formula  case  functional  remark  log₁₀ of the uptake-rate ratio of TiN(100) to Al2O3 at 150 °C
adsorbate-free TiN(100) paired with non-crystalline Al2O3 bearing 7.2 OH per square nanometre  initial uptake of bis(tert-butylimido)bis(dimethylamido)molybdenum after the inhibitor butylphosphonic acid (100 Pa; a full layer wherever it stays), precursor supplied at 10 Pa  transition-state theory on r2SCAN+rVV10 (no better than guessing on published processes)  this method missed its lab check on sticking probabilities; first steps on ideal surfaces, not a film's selectivity; one patch of a glass that a learned potential made; the slab has a lower form; this approach missed its lab check on selectivity; uptake on TiN(100) is rough  -100.2